[LAK on r2SCAN geometries] amorphous In-Ga-Zn oxide (In:Ga:Zn = 2:2:1), Ga atom (bonded to 4 O; 2.77 Å from the defect) at interstitial H (charge -1; as a hydroxyl; nearest metals In at 2.5 Å, In at 2.7 Å, Ga at 2.8 Å, In at 2.8 Å and In at 2.9 Å) (remark: such values missed their lab check; a learned potential made the glass; metals trap two of the electrons, and in HSE06 such forms are almost never as stable as charge +1): C_Q (e²qQ/h) of ⁷¹Ga = -18.1 MHz
[r2SCAN with semicore states] amorphous InGaZnO4 generated with a cooling rate of 3 K/ps, Ga atom (bonded to 4 O at 1.82 to 1.86 Å), defect-free, quenched sample 4 (remark: such values missed their lab check; a learned potential made the glass; the sign means little, as η is near 1): C_Q (e²qQ/h) of ⁷¹Ga = -15.9 MHz
[LAK on r2SCAN geometries] amorphous In-Ga-Zn-O (In:Ga:Zn = 1:3:2), Ga atom (bonded to 4 O at 1.79 to 1.90 Å), defect-free, quenched sample 5 (remark: such values missed their lab check; a learned potential made the glass): C_Q (e²qQ/h) of ⁷¹Ga = -22.6 MHz
[LAK on r2SCAN geometries] amorphous gallium-zinc oxide (2:1 Ga:Zn), Ga atom (with a share of the trapped electrons; neighbours O at 1.87, 1.89 and 1.97 Å; nearest metal Ga at 2.38 Å; 3.97 Å from the defect) at interstitial H (charge -1; as a hydroxyl; nearest metals Ga at 2.4 Å, Ga at 2.4 Å, Ga at 2.5 Å, Ga at 2.5 Å and Ga at 2.6 Å) (remark: such values missed their lab check; a learned potential made the glass; metals trap two of the electrons, and in HSE06 such forms are almost never as stable as charge +1): C_Q (e²qQ/h) of ⁷¹Ga = 30.4 MHz, η (EFG) = 0.40
[r2SCAN] amorphous In-Ga-Zn oxide (In:Ga:Zn = 1:2:1), Ga atom (bonded to 4 O; 3.57 Å from the defect) at interstitial H (charge -1; as H on metal; nearest metals Zn at 1.5 Å, Ga at 2.1 Å, In at 3.3 Å, Zn at 3.4 Å and Ga at 3.5 Å) (remark: such values missed their lab check; a learned potential made the glass; usually not the lowest form at this charge; includes a lasting rearrangement of the glass): C_Q (e²qQ/h) of ⁷¹Ga = -25.7 MHz, η (EFG) = 0.34
[LAK on r2SCAN geometries] amorphous In-Ga-Zn-O (In:Ga:Zn = 2:1:1), Ga atom (neighbours O at 1.85, 1.92, 1.92 and 1.95 Å; H at 1.90 Å; nearest metal In at 2.99 Å; 1.9 Å from the defect) at interstitial H (charge -1; as H on metal; nearest metals Ga at 1.9 Å, In at 2.0 Å, Zn at 2.5 Å, In at 3.0 Å and In at 3.1 Å) (remark: such values missed their lab check; a learned potential made the glass; usually not the lowest form at this charge): C_Q (e²qQ/h) of ⁷¹Ga = 9.1 MHz, η (EFG) = 0.61
[HSE06 on r2SCAN geometries] Ga2O3 (amorphous), Ga atom (bonded to 4 O; 3.98 Å from the defect) at an O vacancy (charge 0; the missing O was bonded to 3 Ga; nearest metals Ga at 1.5 Å, Ga at 1.7 Å, Ga at 2.2 Å, Ga at 3.3 Å and Ga at 3.5 Å) (remark: such values missed their lab check; a learned potential made the glass): C_Q (e²qQ/h) of ⁷¹Ga = 24.2 MHz